DFT results

With RPBE//rev-vdW-DF2, we obtain for the reaction HCOOH* → COOH* + H* on Rh(111) precovered with 1.9 (Cp) per nm² (1.57 nm² cell) (remark: any barrier to entering the layer is left out) a saddle-point energy with respect to the gaseous reactant of 0.64 eV.
Calculations on the reaction Ir(Me-amd)(CO)2* → Ir(Me-amd)(CO)* + CO* on Ir(111) precovered with 11.2 Al per nm² (1.61 nm² cell, Me-amd: N,N'-dimethylacetamidinate) with RPBE//rev-vdW-DF2 (remark: the barrier may be far too high, as the path may not begin at the reactant's lowest pose; the surface itself rearranges; the search may have missed a lower arrangement of the layer) yield a saddle-point energy with respect to the gaseous reactant of -0.37 eV.
Calculations on the reaction RuOF4* → RuF4* + O* on Ru(0001) precovered with 5.9 CH3 per nm² (1.02 nm² cell) with optB88-vdW//rev-vdW-DF2 (remark: the same calculation in rev-vdW-DF2 missed its lab check on clean surfaces' barriers; any barrier to entering the layer is left out) yield a saddle-point energy with respect to the gaseous reactant of -4.49 eV.